Relaxed structures from a DFT study of these cases:
- 3-hexyne adsorbed on a disordered RuO2 layer on Ru(0001), with 3.8 OH per nm² (a model of ruthenium's native oxide)
- the reaction hexyne → C6H10* (in which the surface's O-H bond parts; hexyne = 3-hexyne) on a disordered RuO2 layer on Ru(0001), with 3.8 OH per nm² (a model of ruthenium's native oxide)
- the reaction hexyne → C6H10* (in which its C bonds to the surface's O; hexyne = 3-hexyne) on a disordered RuO2 layer on Ru(0001), with 3.8 OH per nm² (a model of ruthenium's native oxide)
- the reaction hexyne → C6H9* + H* (by C-H scission; hexyne = 3-hexyne) on a disordered RuO2 layer on Ru(0001), with 3.8 OH per nm² (a model of ruthenium's native oxide)
- the reaction O-H* + hexyne → O-(hexyne·H)* (hexyne = 3-hexyne) on a disordered RuO2 layer on Ru(0001), with 3.8 OH per nm² (a model of ruthenium's native oxide)

They can include metastable forms and reference structures, such as a clean host or a free molecule. Learned potentials proposed many of the starting structures, and made any amorphous part.

A slab (C6H16O35Ru91, net moment 1.7 μB), relaxed in r2SCAN+rVV10 with the first 25 atoms held:
148
Lattice="13.485 0 0 -6.7425 11.6784 0 0 0 32.5" pbc="T T F"
Ru 1.348 0.779 6
Ru 4.045 0.779 6
Ru 6.742 0.779 6
Ru 9.44 0.779 6
Ru 12.136 0.779 6
Ru 0 3.114 6
Ru 2.697 3.114 6
Ru 5.394 3.114 6
Ru 8.091 3.114 6
Ru 10.788 3.114 6
Ru -1.348 5.45 6
Ru 1.348 5.45 6
Ru 4.045 5.45 6
Ru 6.742 5.45 6
Ru 9.44 5.45 6
Ru -2.697 7.786 6
Ru 0 7.786 6
Ru 2.697 7.786 6
Ru 5.394 7.786 6
Ru 8.091 7.786 6
Ru -4.045 10.121 6
Ru -1.348 10.121 6
Ru 1.348 10.121 6
Ru 4.045 10.121 6
Ru 6.742 10.121 6
Ru 5.384 1.56 8.031
Ru 1.339 3.9 8.025
Ru 4.037 3.902 8.041
Ru 9.432 3.88 8.014
Ru -2.679 6.226 8.023
Ru -0.017 6.245 8.034
Ru 2.729 6.236 8.049
Ru -4.045 8.544 8.046
Ru -1.348 8.569 8.049
Ru 1.352 8.567 8.034
Ru 6.747 8.557 8.021
Ru -5.374 10.918 8.039
Ru -2.704 10.89 8.04
Ru 0.006 1.538 8.068
Ru 8.095 1.548 8.066
Ru 10.782 1.543 8.071
Ru 2.668 1.563 8.073
Ru -1.359 3.894 8.056
Ru 6.744 3.882 8.058
Ru 5.41 6.211 8.074
Ru 8.075 6.239 8.056
Ru 4.076 8.591 8.066
Ru -0.003 10.895 8.062
Ru 2.714 10.886 8.1
Ru 5.392 10.915 8.069
Ru 9.439 5.422 10.03
Ru 1.345 5.526 10.027
Ru 6.679 0.752 10.114
Ru 4.035 0.869 10.112
Ru 5.387 3.085 10.109
Ru 8.101 3.06 10.111
Ru 10.742 3.091 10.055
Ru -0.028 3.188 10.073
Ru 2.606 3.174 10.126
Ru 6.774 5.36 10.143
Ru -2.691 7.733 10.089
Ru -0.018 7.798 10.113
Ru 2.776 7.792 10.093
Ru 8.166 7.777 10.146
Ru 1.249 10.029 10.143
Ru -3.988 10.062 10.11
Ru 6.823 10.252 10.058
Ru 1.312 0.833 10.22
Ru 9.431 0.847 10.198
Ru 12.168 0.811 10.18
Ru -1.303 5.438 10.165
Ru 4.104 5.455 10.156
Ru 5.427 7.693 10.154
Ru -1.302 10.128 10.154
Ru 4.253 10.056 10.279
O 2.604 10.766 11.386
O -0.581 4.256 11.771
O -2.749 9.864 11.83
O 8.852 2.167 11.923
O 9.494 5.076 11.936
O 6.549 0.57 12.033
O 4.008 1.313 12
O 1.187 6.083 11.993
O 2.268 3.468 12.104
O 5.681 7.403 12.073
O 2.981 7.965 12.062
O 11.893 1.115 12.207
O 8.415 7.644 12.182
Ru 6.813 8.944 12.236
O 5.076 9.973 12.224
O 1.301 1.019 12.254
Ru 4.137 3.252 12.35
O 6.875 4.847 12.257
O 4.183 5.289 12.384
Ru 6.524 11.373 12.381
Ru -3.91 11.511 12.356
Ru 6.844 2.461 12.478
Ru -3.01 8.016 12.634
Ru -2.148 5.471 12.704
Ru -0.284 7.481 12.672
Ru 1.678 9.37 12.658
Ru -0.828 10.425 12.779
O -5.4 10.264 12.909
Ru 0.868 4.541 13.15
Ru 2.662 6.456 13.235
O 10.997 3.663 13.323
Ru 8.284 5.835 13.253
Ru 5.757 6.024 13.435
O -1.446 8.684 13.59
O 5.343 2.794 13.682
Ru 12.069 2.085 13.829
Ru 9.316 2.741 13.755
O -0.543 5.815 13.783
O -3.396 6.496 13.821
O 1.294 7.826 13.815
O 0.749 10.558 13.786
O -2.445 11.261 13.875
O 0.132 3.006 14.03
H 4.563 0.487 14.107
H 7.746 0.704 14.064
O 7.657 1.673 14.204
O 8.404 4.223 14.312
O 12.892 0.269 14.398
O 4.278 7.035 14.4
O 2.28 4.928 14.613
O 7.162 6.866 14.669
H 5.698 3.818 14.809
H 5.444 11.409 14.78
O 10.537 1.886 14.893
O 5.673 4.786 15.107
H 4.173 6.678 15.292
H 1.812 5.273 15.385
C 7.194 6.32 15.94
H 7.774 9.03 16.005
C 6.477 5.21 16.172
H 6.676 2.45 16.396
H 9.119 6.966 16.465
C 8.1 7.059 16.861
H 8.147 3.151 17.049
C 7.734 8.54 16.979
C 7.08 3.018 17.235
C 6.386 4.375 17.394
H 6.727 8.663 17.382
H 5.327 4.221 17.632
H -5.052 9.054 17.64
H 8.096 6.579 17.841
H 6.953 2.421 18.139
H 6.823 4.923 18.23

A slab (C6H16O35Ru91, net moment 2.8 μB), relaxed in r2SCAN+rVV10 with the first 25 atoms held:
148
Lattice="13.485 0 0 -6.7425 11.6784 0 0 0 32.5" pbc="T T F"
Ru 1.348 0.779 6
Ru 4.045 0.779 6
Ru 6.742 0.779 6
Ru 9.44 0.779 6
Ru 12.136 0.779 6
Ru 0 3.114 6
Ru 2.697 3.114 6
Ru 5.394 3.114 6
Ru 8.091 3.114 6
Ru 10.788 3.114 6
Ru -1.348 5.45 6
Ru 1.348 5.45 6
Ru 4.045 5.45 6
Ru 6.742 5.45 6
Ru 9.44 5.45 6
Ru -2.697 7.786 6
Ru 0 7.786 6
Ru 2.697 7.786 6
Ru 5.394 7.786 6
Ru 8.091 7.786 6
Ru -4.045 10.121 6
Ru -1.348 10.121 6
Ru 1.348 10.121 6
Ru 4.045 10.121 6
Ru 6.742 10.121 6
Ru 5.387 1.553 8.02
Ru 1.338 3.9 8.031
Ru 4.035 3.896 8.041
Ru 6.749 3.888 8.047
Ru 9.434 3.881 8.015
Ru -2.68 6.229 8.022
Ru -0.015 6.244 8.032
Ru -4.046 8.546 8.047
Ru 1.356 8.564 8.037
Ru 6.746 8.556 8.018
Ru -5.376 10.918 8.038
Ru -2.701 10.886 8.04
Ru 0.004 1.539 8.066
Ru 8.094 1.546 8.061
Ru 10.779 1.547 8.073
Ru 2.665 1.567 8.069
Ru -1.362 3.894 8.054
Ru 2.735 6.228 8.059
Ru 5.406 6.206 8.086
Ru 8.073 6.24 8.059
Ru -1.346 8.568 8.05
Ru 4.075 8.587 8.066
Ru -0.002 10.89 8.066
Ru 2.714 10.888 8.103
Ru 5.391 10.915 8.068
Ru 9.443 5.431 10.032
Ru 1.338 5.529 10.034
Ru 6.681 0.755 10.112
Ru 4.029 0.875 10.095
Ru 5.461 3.061 10.087
Ru 8.088 3.056 10.099
Ru 10.744 3.097 10.059
Ru -0.041 3.193 10.074
Ru 2.56 3.159 10.147
Ru -2.692 7.742 10.091
Ru -0.014 7.797 10.115
Ru 2.778 7.786 10.096
Ru 8.166 7.78 10.147
Ru 1.253 10.027 10.149
Ru -3.995 10.074 10.108
Ru 6.818 10.253 10.055
Ru 1.315 0.836 10.225
Ru 12.162 0.812 10.174
Ru 9.425 0.855 10.197
Ru -1.305 5.44 10.164
Ru 4.115 5.45 10.196
Ru 6.776 5.36 10.151
Ru 5.431 7.7 10.152
Ru -1.3 10.12 10.164
Ru 4.253 10.058 10.28
O 2.61 10.781 11.383
O -0.576 4.28 11.774
O -2.736 9.896 11.83
O 8.781 2.228 11.93
O 9.492 5.12 11.939
O 6.52 0.623 12.043
O 4.007 1.353 11.962
O 1.196 6.104 12.005
O 2.23 3.483 12.119
O 5.694 7.424 12.075
O 2.979 7.993 12.063
O 11.894 1.124 12.197
Ru 4.15 3.337 12.178
O 8.424 7.664 12.179
Ru 6.827 8.965 12.237
O 5.089 9.99 12.226
O 1.302 1.045 12.257
O 6.874 4.84 12.306
O 4.212 5.329 12.411
Ru 6.537 11.391 12.377
Ru -3.9 11.548 12.352
Ru 6.787 2.533 12.503
Ru -2.999 8.046 12.64
Ru -2.142 5.499 12.702
Ru -0.274 7.511 12.683
Ru 1.68 9.397 12.667
Ru -0.822 10.477 12.781
O -5.381 10.29 12.908
Ru 0.874 4.559 13.152
Ru 2.673 6.486 13.246
O 10.974 3.661 13.265
Ru 8.292 5.862 13.263
Ru 5.778 6.062 13.464
O -1.436 8.721 13.589
Ru 9.281 2.779 13.749
Ru 12.059 2.104 13.808
O 5.159 2.685 13.759
O -0.546 5.845 13.784
O -3.379 6.527 13.827
O 1.305 7.852 13.825
O 0.751 10.596 13.786
O -2.43 11.326 13.863
O 0.106 3.044 14.041
H 4.573 0.565 14.064
H 7.69 0.785 14.119
O 7.609 1.754 14.248
O 8.439 4.279 14.347
O 12.891 0.294 14.392
H 5.375 3.385 14.424
O 4.294 7.09 14.402
O 2.298 4.943 14.609
O 7.179 6.956 14.671
H 5.443 11.431 14.768
O 10.52 1.905 14.857
O 5.752 4.848 15.066
H 4.197 6.756 15.304
H 1.836 5.277 15.389
C 7.192 6.426 15.926
H 8.094 9.056 15.91
C 6.447 5.286 16.103
H 6.347 2.523 16.436
H 9.126 6.885 16.614
H 4.747 3.166 16.821
C 8.087 7.115 16.89
C 7.897 8.634 16.896
C 5.779 3.098 17.169
H 6.877 8.899 17.18
C 6.391 4.48 17.367
H -4.902 9.099 17.603
H 7.408 4.386 17.757
H 7.925 6.7 17.887
H 5.783 2.55 18.111
H 5.828 5.038 18.125

A slab (C6H16O35Ru91, net moment 2.9 μB), relaxed in r2SCAN+rVV10 with the first 25 atoms held:
148
Lattice="13.485 0 0 -6.7425 11.6784 0 0 0 32.5" pbc="T T F"
Ru 1.348 0.779 6
Ru 4.045 0.779 6
Ru 6.742 0.779 6
Ru 9.44 0.779 6
Ru 12.136 0.779 6
Ru 0 3.114 6
Ru 2.697 3.114 6
Ru 5.394 3.114 6
Ru 8.091 3.114 6
Ru 10.788 3.114 6
Ru -1.348 5.45 6
Ru 1.348 5.45 6
Ru 4.045 5.45 6
Ru 6.742 5.45 6
Ru 9.44 5.45 6
Ru -2.697 7.786 6
Ru 0 7.786 6
Ru 2.697 7.786 6
Ru 5.394 7.786 6
Ru 8.091 7.786 6
Ru -4.045 10.121 6
Ru -1.348 10.121 6
Ru 1.348 10.121 6
Ru 4.045 10.121 6
Ru 6.742 10.121 6
Ru 5.387 1.553 8.02
Ru 1.338 3.9 8.031
Ru 4.035 3.896 8.042
Ru 6.748 3.889 8.047
Ru 9.434 3.882 8.015
Ru -2.68 6.229 8.022
Ru -0.015 6.244 8.032
Ru -4.046 8.546 8.048
Ru 1.356 8.564 8.037
Ru 6.746 8.556 8.019
Ru -5.377 10.918 8.037
Ru -2.702 10.886 8.04
Ru 0.005 1.539 8.066
Ru 8.095 1.546 8.06
Ru 10.779 1.547 8.073
Ru 2.665 1.567 8.069
Ru -1.362 3.894 8.054
Ru 2.735 6.228 8.059
Ru 5.406 6.206 8.087
Ru 8.073 6.24 8.059
Ru -1.346 8.568 8.05
Ru 4.076 8.587 8.066
Ru -0.002 10.89 8.065
Ru 2.714 10.888 8.103
Ru 5.39 10.915 8.068
Ru 9.443 5.432 10.033
Ru 1.339 5.529 10.034
Ru 6.681 0.755 10.11
Ru 4.029 0.875 10.094
Ru 5.461 3.061 10.087
Ru 8.086 3.055 10.098
Ru 10.743 3.097 10.06
Ru -0.041 3.193 10.074
Ru 2.56 3.16 10.148
Ru -2.691 7.743 10.091
Ru -0.014 7.797 10.114
Ru 2.778 7.785 10.097
Ru 8.166 7.78 10.15
Ru 1.253 10.028 10.149
Ru -3.996 10.074 10.107
Ru 6.817 10.253 10.055
Ru 1.314 0.836 10.227
Ru 12.162 0.812 10.174
Ru 9.425 0.855 10.196
Ru -1.305 5.44 10.162
Ru 4.115 5.45 10.197
Ru 6.776 5.36 10.151
Ru 5.432 7.7 10.155
Ru -1.3 10.12 10.164
Ru 4.253 10.058 10.279
O 2.61 10.78 11.383
O -0.575 4.281 11.772
O -2.735 9.901 11.828
O 8.785 2.231 11.927
O 9.488 5.125 11.94
O 6.522 0.626 12.041
O 4.007 1.354 11.962
O 1.199 6.104 12.005
O 2.231 3.483 12.12
O 5.701 7.422 12.078
O 2.983 7.991 12.064
O 11.888 1.125 12.196
Ru 4.15 3.336 12.18
O 8.422 7.664 12.183
Ru 6.828 8.966 12.238
O 5.088 9.989 12.226
O 1.3 1.047 12.257
O 6.876 4.835 12.313
O 4.215 5.329 12.412
Ru 6.534 11.393 12.376
Ru -3.901 11.55 12.352
Ru 6.789 2.536 12.501
Ru -3.001 8.05 12.637
Ru -2.144 5.499 12.697
Ru -0.271 7.512 12.681
Ru 1.684 9.396 12.666
Ru -0.819 10.479 12.779
O -5.383 10.295 12.905
Ru 0.872 4.559 13.152
Ru 2.675 6.485 13.246
O 10.972 3.659 13.257
Ru 8.29 5.859 13.274
Ru 5.782 6.057 13.468
O -1.435 8.722 13.584
Ru 9.28 2.78 13.749
Ru 12.056 2.105 13.808
O 5.165 2.686 13.757
O -0.547 5.846 13.78
O -3.378 6.53 13.821
O 1.307 7.851 13.824
O 0.755 10.598 13.783
O -2.426 11.327 13.859
O 0.102 3.046 14.042
H 4.576 0.566 14.06
H 7.696 0.779 14.105
O 7.612 1.748 14.237
O 12.88 0.291 14.39
H 5.375 3.393 14.421
O 8.445 4.282 14.356
O 4.296 7.087 14.402
O 2.296 4.942 14.607
O 7.18 6.94 14.698
H 5.422 11.43 14.754
O 10.521 1.917 14.864
O 5.724 4.837 15.063
H 4.203 6.758 15.306
H 1.838 5.275 15.39
C 7.137 6.425 15.965
C 6.376 5.298 16.125
H -3.576 6.458 16.19
H 6.517 2.558 16.445
H 8.101 8.153 16.654
C 7.987 7.114 16.973
H 7.997 3.259 17.077
C 9.368 6.464 17.136
C 6.93 3.141 17.268
C 6.242 4.506 17.381
H 9.271 5.432 17.477
H 5.176 4.36 17.586
H -3.525 7.015 17.869
H 7.47 7.131 17.936
H 6.8 2.576 18.192
H 6.661 5.074 18.213

A slab (C6H16O35Ru91, net moment 2.1 μB), relaxed in r2SCAN+rVV10 with the first 25 atoms held:
148
Lattice="13.485 0 0 -6.7425 11.6784 0 0 0 32.5" pbc="T T F"
Ru 1.348 0.779 6
Ru 4.045 0.779 6
Ru 6.742 0.779 6
Ru 9.44 0.779 6
Ru 12.136 0.779 6
Ru 0 3.114 6
Ru 2.697 3.114 6
Ru 5.394 3.114 6
Ru 8.091 3.114 6
Ru 10.788 3.114 6
Ru -1.348 5.45 6
Ru 1.348 5.45 6
Ru 4.045 5.45 6
Ru 6.742 5.45 6
Ru 9.44 5.45 6
Ru -2.697 7.786 6
Ru 0 7.786 6
Ru 2.697 7.786 6
Ru 5.394 7.786 6
Ru 8.091 7.786 6
Ru -4.045 10.121 6
Ru -1.348 10.121 6
Ru 1.348 10.121 6
Ru 4.045 10.121 6
Ru 6.742 10.121 6
Ru 5.387 1.561 8.035
Ru -1.352 3.895 8.046
Ru 1.342 3.895 8.027
Ru 9.422 3.882 8.021
Ru -2.677 6.224 8.026
Ru -0.024 6.242 8.031
Ru 2.723 6.237 8.046
Ru 8.079 6.247 8.043
Ru -1.353 8.571 8.043
Ru 1.345 8.573 8.032
Ru 6.754 8.559 8.021
Ru -5.373 10.914 8.036
Ru -2.708 10.899 8.043
Ru 0.015 1.533 8.07
Ru 10.791 1.537 8.055
Ru 2.677 1.563 8.082
Ru 8.093 1.551 8.072
Ru 4.042 3.897 8.061
Ru 6.746 3.879 8.067
Ru 5.397 6.213 8.055
Ru -4.05 8.547 8.05
Ru 4.063 8.601 8.052
Ru -0.006 10.899 8.065
Ru 2.703 10.877 8.089
Ru 5.389 10.917 8.068
Ru 9.436 5.431 10.024
Ru 1.333 5.526 10.015
Ru 6.679 0.755 10.122
Ru 5.408 3.091 10.124
Ru 10.708 3.06 10.054
Ru -0.036 3.182 10.071
Ru 2.607 3.182 10.136
Ru 6.763 5.435 10.111
Ru -2.699 7.729 10.082
Ru 5.403 7.724 10.095
Ru -0.028 7.799 10.104
Ru 2.757 7.797 10.084
Ru 1.239 10.034 10.146
Ru -3.991 10.064 10.112
Ru -1.309 10.128 10.146
Ru 6.817 10.256 10.058
Ru 1.323 0.822 10.244
Ru 9.454 0.833 10.176
Ru 12.185 0.818 10.177
Ru 4.048 0.885 10.155
Ru 8.076 3.054 10.16
Ru -1.322 5.436 10.187
Ru 4.09 5.466 10.151
Ru 8.155 7.777 10.164
Ru 4.236 10.078 10.285
O 2.576 10.757 11.407
O 9.535 2.329 11.683
O -0.614 4.182 11.787
O -2.765 9.809 11.836
O 9.491 5.047 11.905
O 1.14 6.035 11.969
O 5.455 7.591 12.013
O 6.513 0.558 12.053
O 4.036 1.354 12.06
O 2.281 3.452 12.088
O 6.752 5.311 12.119
O 2.905 7.93 12.059
O 12.002 1.151 12.2
O 8.426 7.635 12.235
O 5.099 10.055 12.23
O 1.355 1.039 12.266
Ru 6.807 8.96 12.276
Ru -3.869 11.513 12.348
Ru 4.164 3.29 12.397
O 4.139 5.309 12.383
Ru 6.58 11.395 12.357
Ru -3.004 7.946 12.639
Ru -2.146 5.399 12.691
Ru -0.326 7.424 12.653
Ru 1.633 9.337 12.656
Ru 6.929 2.327 12.769
Ru -0.862 10.374 12.756
O -5.354 10.291 12.914
Ru 0.855 4.494 13.145
Ru 8.244 5.818 13.247
Ru 2.584 6.425 13.24
Ru 5.65 6.295 13.378
Ru 9.431 2.523 13.626
O 11.019 3.734 13.633
O -1.455 8.639 13.6
O 5.465 3.024 13.699
O 8.051 3.828 13.727
O -0.549 5.766 13.781
O -3.374 6.387 13.814
O 1.224 7.801 13.818
O 0.704 10.514 13.797
Ru 12.078 2.06 13.876
O -2.464 11.198 13.896
O 0.171 2.947 14.028
H 7.822 0.377 14.094
H 4.548 0.405 14.183
O 7.846 1.366 14.243
O 12.912 0.215 14.379
O 4.09 7.071 14.444
O 6.556 7.827 14.422
O 2.253 4.892 14.615
H -4.346 8.71 14.583
H 5.441 11.35 14.709
O 10.534 1.656 14.862
H 6.356 4.343 15.02
C 7.631 7.251 14.957
O 6.256 5.294 15.239
C 7.57 5.869 15.313
H 4.043 6.653 15.313
H 1.765 5.218 15.383
C 8.691 8.193 15.445
H 7.383 9.888 15.794
H -3.99 7.652 15.94
H 9.503 5.485 16.092
H 8.407 4.125 16.156
C 8.47 5.206 16.308
C 8.087 9.27 16.35
H -4.602 9.915 16.721
H 7.567 8.832 17.204
C 8.092 5.555 17.749
H 8.223 6.62 17.944
H 7.053 5.296 17.954
H 8.722 5.003 18.447

A slab (C6H16O35Ru91, net moment 1.6 μB), relaxed in r2SCAN+rVV10 with the first 25 atoms held:
148
Lattice="13.485 0 0 -6.7425 11.6784 0 0 0 32.5" pbc="T T F"
Ru 1.348 0.779 6
Ru 4.045 0.779 6
Ru 6.742 0.779 6
Ru 9.44 0.779 6
Ru 12.136 0.779 6
Ru 0 3.114 6
Ru 2.697 3.114 6
Ru 5.394 3.114 6
Ru 8.091 3.114 6
Ru 10.788 3.114 6
Ru -1.348 5.45 6
Ru 1.348 5.45 6
Ru 4.045 5.45 6
Ru 6.742 5.45 6
Ru 9.44 5.45 6
Ru -2.697 7.786 6
Ru 0 7.786 6
Ru 2.697 7.786 6
Ru 5.394 7.786 6
Ru 8.091 7.786 6
Ru -4.045 10.121 6
Ru -1.348 10.121 6
Ru 1.348 10.121 6
Ru 4.045 10.121 6
Ru 6.742 10.121 6
Ru 5.385 1.56 8.031
Ru 1.339 3.901 8.024
Ru 4.038 3.902 8.041
Ru 9.432 3.88 8.014
Ru -2.679 6.227 8.022
Ru -0.017 6.245 8.033
Ru 2.729 6.236 8.049
Ru -4.045 8.544 8.046
Ru -1.348 8.569 8.049
Ru 1.352 8.567 8.035
Ru 6.747 8.556 8.021
Ru -5.374 10.918 8.039
Ru -2.703 10.89 8.04
Ru 0.006 1.538 8.068
Ru 8.095 1.547 8.066
Ru 10.782 1.543 8.072
Ru 2.667 1.563 8.072
Ru -1.36 3.894 8.055
Ru 6.744 3.882 8.058
Ru 5.41 6.212 8.074
Ru 8.074 6.24 8.056
Ru 4.076 8.591 8.066
Ru -0.002 10.895 8.062
Ru 2.714 10.886 8.1
Ru 5.392 10.915 8.068
Ru 9.439 5.423 10.029
Ru 1.345 5.527 10.027
Ru 6.679 0.752 10.115
Ru 4.035 0.87 10.109
Ru 5.392 3.084 10.109
Ru 8.1 3.059 10.11
Ru 10.743 3.092 10.055
Ru -0.029 3.189 10.073
Ru 2.603 3.173 10.125
Ru 6.774 5.36 10.144
Ru -2.691 7.734 10.089
Ru -0.018 7.798 10.114
Ru 2.776 7.792 10.093
Ru 8.166 7.778 10.147
Ru 1.249 10.028 10.144
Ru -3.988 10.062 10.109
Ru 6.823 10.252 10.058
Ru 1.313 0.834 10.222
Ru 9.43 0.847 10.199
Ru 12.168 0.811 10.179
Ru -1.304 5.438 10.164
Ru 4.104 5.455 10.157
Ru 5.428 7.694 10.155
Ru -1.302 10.127 10.155
Ru 4.254 10.056 10.279
O 2.605 10.766 11.386
O -0.578 4.26 11.77
O -2.745 9.865 11.829
O 8.845 2.164 11.926
O 9.494 5.084 11.933
O 6.549 0.572 12.037
O 4.006 1.316 11.994
O 1.188 6.087 11.993
O 2.265 3.472 12.102
O 5.681 7.406 12.076
O 2.982 7.968 12.063
O 11.894 1.113 12.206
O 8.415 7.645 12.184
Ru 6.814 8.945 12.237
O 5.078 9.975 12.225
O 1.303 1.022 12.255
Ru 4.134 3.257 12.338
O 6.875 4.844 12.259
O 4.183 5.293 12.38
Ru 6.529 11.373 12.38
Ru -3.909 11.512 12.354
Ru 6.841 2.463 12.482
Ru -3.008 8.018 12.636
Ru -2.148 5.473 12.703
Ru -0.283 7.485 12.674
Ru 1.68 9.373 12.661
Ru -0.825 10.428 12.78
O -5.395 10.264 12.908
Ru 0.869 4.545 13.149
Ru 2.663 6.458 13.236
O 10.996 3.654 13.3
Ru 8.284 5.835 13.255
Ru 5.76 6.021 13.437
O -1.445 8.687 13.592
O 5.323 2.775 13.685
Ru 12.073 2.085 13.824
Ru 9.318 2.739 13.752
O -0.543 5.817 13.783
O -3.395 6.497 13.823
O 1.296 7.828 13.817
O 0.75 10.56 13.789
O -2.437 11.27 13.87
O 0.131 3.011 14.032
H 4.571 0.499 14.095
H 7.73 0.724 14.099
O 7.648 1.694 14.23
O 8.414 4.223 14.309
O 12.898 0.271 14.399
O 4.279 7.027 14.406
O 2.282 4.929 14.612
H 5.655 3.78 14.714
O 7.155 6.827 14.699
H 5.451 11.411 14.782
O 10.545 1.893 14.892
O 5.688 4.752 15.061
H 4.174 6.661 15.295
H 1.814 5.273 15.384
C 7.224 6.223 15.951
C 6.538 5.079 16.12
H 7.709 8.961 16.082
H 9.138 6.942 16.433
H 6.721 3.091 16.644
C 8.129 6.972 16.864
C 7.696 8.432 17.035
C 6.505 4.029 17.175
H 6.686 8.493 17.446
H 5.472 3.93 17.53
H -5.112 8.947 17.718
H 8.177 6.479 17.83
H 8.49 4.251 18.023
C 7.456 4.149 18.354
H 7.387 3.245 18.958
H 7.209 4.994 18.997

A slab (C6H16O35Ru91, net moment 2.1 μB), relaxed in r2SCAN+rVV10 with the first 25 atoms held:
148
Lattice="13.485 0 0 -6.7425 11.6784 0 0 0 32.5" pbc="T T F"
Ru 1.348 0.779 6
Ru 4.045 0.779 6
Ru 6.742 0.779 6
Ru 9.44 0.779 6
Ru 12.136 0.779 6
Ru 0 3.114 6
Ru 2.697 3.114 6
Ru 5.394 3.114 6
Ru 8.091 3.114 6
Ru 10.788 3.114 6
Ru -1.348 5.45 6
Ru 1.348 5.45 6
Ru 4.045 5.45 6
Ru 6.742 5.45 6
Ru 9.44 5.45 6
Ru -2.697 7.786 6
Ru 0 7.786 6
Ru 2.697 7.786 6
Ru 5.394 7.786 6
Ru 8.091 7.786 6
Ru -4.045 10.121 6
Ru -1.348 10.121 6
Ru 1.348 10.121 6
Ru 4.045 10.121 6
Ru 6.742 10.121 6
Ru 5.387 1.56 8.035
Ru -1.352 3.895 8.045
Ru 1.342 3.895 8.027
Ru 9.422 3.881 8.021
Ru -2.677 6.224 8.025
Ru -0.024 6.242 8.031
Ru 2.723 6.238 8.046
Ru 8.079 6.247 8.043
Ru -1.354 8.571 8.043
Ru 1.345 8.573 8.032
Ru 6.754 8.559 8.02
Ru -5.373 10.914 8.036
Ru -2.708 10.9 8.043
Ru 0.015 1.533 8.07
Ru 10.792 1.537 8.055
Ru 2.677 1.563 8.082
Ru 8.092 1.552 8.072
Ru 4.042 3.897 8.061
Ru 6.746 3.878 8.067
Ru 5.397 6.213 8.054
Ru -4.05 8.547 8.051
Ru 4.063 8.601 8.052
Ru -0.006 10.899 8.065
Ru 2.703 10.877 8.088
Ru 5.389 10.917 8.069
Ru 9.436 5.43 10.023
Ru 1.333 5.526 10.015
Ru 6.679 0.755 10.123
Ru 5.408 3.091 10.124
Ru 10.709 3.06 10.053
Ru -0.036 3.181 10.071
Ru 2.608 3.183 10.136
Ru 6.762 5.434 10.11
Ru -2.699 7.728 10.083
Ru 5.404 7.724 10.093
Ru -0.029 7.8 10.104
Ru 2.757 7.798 10.083
Ru 1.239 10.034 10.145
Ru -3.989 10.063 10.113
Ru -1.308 10.129 10.144
Ru 6.818 10.255 10.059
Ru 1.324 0.822 10.243
Ru 9.454 0.833 10.176
Ru 12.186 0.818 10.178
Ru 4.048 0.885 10.156
Ru 8.076 3.054 10.16
Ru -1.321 5.436 10.187
Ru 4.089 5.466 10.15
Ru 8.154 7.777 10.165
Ru 4.236 10.079 10.286
O 2.576 10.758 11.408
O 9.539 2.33 11.681
O -0.615 4.185 11.786
O -2.772 9.805 11.839
O 9.49 5.046 11.905
O 1.137 6.037 11.969
O 5.456 7.593 12.01
O 6.51 0.556 12.054
O 4.035 1.356 12.062
O 2.281 3.453 12.088
O 6.747 5.306 12.118
O 2.904 7.932 12.058
O 12.004 1.15 12.202
O 8.423 7.632 12.238
O 5.1 10.055 12.231
O 1.356 1.039 12.266
Ru 6.808 8.96 12.278
Ru -3.869 11.514 12.35
Ru 4.164 3.29 12.4
O 4.135 5.31 12.38
Ru 6.582 11.394 12.359
Ru -3.009 7.943 12.642
Ru -2.147 5.4 12.69
Ru -0.331 7.426 12.654
Ru 1.629 9.337 12.655
Ru 6.927 2.325 12.77
Ru -0.866 10.37 12.756
O -5.353 10.291 12.917
Ru 0.855 4.496 13.144
Ru 8.238 5.812 13.246
Ru 2.582 6.427 13.239
Ru 5.646 6.296 13.374
Ru 9.437 2.522 13.624
O 11.022 3.735 13.634
O -1.461 8.637 13.603
O 5.465 3.024 13.705
O 8.056 3.823 13.722
O -0.551 5.766 13.781
O -3.378 6.381 13.814
O 1.221 7.802 13.818
O 0.7 10.513 13.797
Ru 12.082 2.061 13.878
O -2.464 11.2 13.896
O 0.175 2.948 14.028
H 7.824 0.371 14.087
H 4.55 0.407 14.18
O 7.851 1.36 14.236
O 12.919 0.217 14.38
O 4.088 7.077 14.44
O 6.56 7.816 14.425
O 2.252 4.895 14.615
H -4.427 8.761 14.643
H 5.452 11.348 14.713
O 10.538 1.661 14.866
H 6.307 4.328 15.014
C 7.63 7.218 14.953
O 6.232 5.284 15.222
C 7.547 5.84 15.32
H 4.042 6.663 15.311
H 1.763 5.221 15.382
C 8.693 8.137 15.471
H 9.443 5.024 15.871
H -3.941 7.575 15.85
H 7.318 9.685 16.115
H 7.771 3.118 16.162
C 8.464 5.188 16.332
C 8.109 9.067 16.538
C 7.934 3.884 16.922
H -4.593 9.726 16.915
H 8.629 5.904 17.145
H 7.699 8.501 17.378
H 6.998 4.041 17.46
H 8.663 3.488 17.628
